According to MACE-MPA-0 (machine-learned potential), SnWS2Se2 (space group P3m1) (remark: doubtful: it includes the strain energy of another functional's geometry) has a formation energy per atom of -0.25 eV/atom. At the vdW-DF-cx level, VSi2 (space group #139) shows a formation energy per atom of -0.47 eV/atom. Experiment gives VSi2 (hexagonal, P6222) a formation enthalpy of -122.2 kJ/mol, or -0.4222 eV/atom (298 K). At the PBEsol level, TiTaRu2 (space group #123) shows a formation energy per atom of -0.53 eV/atom. At the r2SCAN level, SnGeSeTe (space group P4/mmm) shows a formation energy per atom of -0.11 eV/atom. At the r2SCAN level, NiY2O4 (space group #139) shows a formation energy per atom of -2.93 eV/atom. According to SCAN, SrPbTi2O6 (space group #99) (remark: doubtful: it includes the strain energy of another functional's geometry) has a formation energy per atom of -3.05 eV/atom. At the PBE level, Pt3RuGe2Si2 (space group #6) (remark: doubtful: it includes the strain energy of another functional's geometry) shows a formation energy per atom of -0.53 eV/atom. According to SCAN, Al4C2Ge (space group #160) (remark: doubtful: it includes the strain energy of another functional's geometry) has a formation energy per atom of 0.07 eV/atom. According to PBEsol, NaTl-type LiCd (space group Fd-3m) has a formation energy per atom of -0.26 eV/atom. At the PBE level, Al4P2AsSb (space group Cm) (remark: doubtful: it includes the strain energy of another functional's geometry) shows a formation energy per atom of -0.44 eV/atom. At the PBEsol level, a sheet of HfTiO6 shows a formation energy per atom of -2.39 eV/atom. At the MACE-MPA-0 (machine-learned potential) level, Fe2CoNi (space group #99) (remark: doubtful: it relaxed to a cell whose proportions differ from the given one's by over 8%) shows a formation energy per atom of 0.01 eV/atom.